First-principles data

Q: What does r2SCAN give for CuRhYMg (F-43m)?
A: The E_form is -0.4 eV/atom.

Q: What does r²SCAN+D3(BJ)+SOC give for Ga6N3PAs2 (P31m)?
A: The E_form is -0.2 eV/atom.

Task: estimate the HSE06 result for NbAlO4 (I-4m2) (starting from the I-4m2 structure) (remark: doubtful: it includes the strain energy of another functional's geometry).
Answer: E_form -2.9 eV/atom

Task: estimate the LAK result for ZnCdAt4 (P2221) (2 + 2 superlattice) (remark: doubtful: it includes the strain energy of another functional's geometry).
Answer: E_form -0.9 eV/atom

Task: estimate the rVV10 result for Ba3Bi2Se6 (R-3m).
Answer: E_form -1.3 eV/atom

Task: estimate the LDA result for Mg3Hf3Ir3In2Ga (Imm2) (remark: doubtful: it includes the strain energy of another functional's geometry).
Answer: E_form -0.5 eV/atom

Task: estimate the PBEsol result for BaSe (P63/mmc).
Answer: E_form -2.0 eV/atom
When BaSe (Fm-3m) is measured, the formation enthalpy is -378.7 kJ/mol (powder, 298.15 K, aqueous solution calorimetry).

Q: What does r2SCAN give for SrMgIn2Al (I-4m2)?
A: The E_form is -0.4 eV/atom.

Q: What does SevenNet-0 (machine-learned potential) give for CoCuSr2Si2 (P-4m2)?
A: The E_form is -0.3 eV/atom.

Q: What does AM05 give for TcCsF6 (Fm-3m)?
A: The E_form is -2.4 eV/atom.

Task: estimate the vdW-DF3-opt1 result for ScClIBr (C2).
Answer: E_form -2.0 eV/atom

Q: What does TPSS give for HfCo2Ga (Fm-3m)?
A: The E_form is -0.5 eV/atom.

Q: What does MACE-MPA-0 (machine-learned potential) give for RuCs2Cl6 (Fm-3m)?
A: The E_form is -1.4 eV/atom.

Task: estimate the PBEsol result for RhMoWTa (P4mm).
Answer: E_form -0.1 eV/atom

Q: What does rev-vdW-DF2 give for Ta4Ti4Se3S (I4mm) (remark: doubtful: it includes the strain energy of another functional's geometry)?
A: The E_form is -0.8 eV/atom.

Task: estimate the BLYP result for In3MgSr2 (Cm) (remark: doubtful: it includes the strain energy of another functional's geometry).
Answer: E_form -0.4 eV/atom